Calculated properties

crystal & case & functional & remark & result \\
\hline
amorphous SiO2 surface model (OH coverage = 4.1 nm⁻²) & band of the rock of SiH2 bonded to I and O (mixed with the skeletal bend at SiH2 bonded to I and O; twist of SiH2 bonded to I and O; one mode per cell) at the reacting site after the step O-H* + SiH2I2 → O-SiH2I* + HI, 1.5 nm² cell & DFT-PBEsol & not checked against measurements; one small patch, and a learned potential made the glass; the product may have lower forms; rough, from few k-points & in-plane IR intensity per cell (x + y) 9.0 km/mol \\
otherwise H-terminated Si(110) & band of the umbrella of SiH3 bonded to Si (one mode per cell) at the reacting site after the step Si2H6(g) → Si2H5* + H* (at two bonded surface atoms (bare Ge and bare Ge)), 1.3 nm² cell & r²SCAN+rVV10 & not checked against measurements; this method's intensities are noisy on Si and Ge, and weak ones by twofold or more; the product may have lower forms & out-of-plane IR intensity per cell 32 km/mol \\